Calculated properties

monoclinic hafnium dioxide in P21/c, no. 14, bromine replacing oxygen, lowest-energy structure taken separately for each charge
functional: HSE06
remark: not checked against measurements
(1+/3+) CTL above the VBM: 0.92 eV
pressure coefficient of ε(+3/+1) − EV: -16 meV/GPa
∂(E_CBM − ε(+3/+1))/∂P: 17 meV/GPa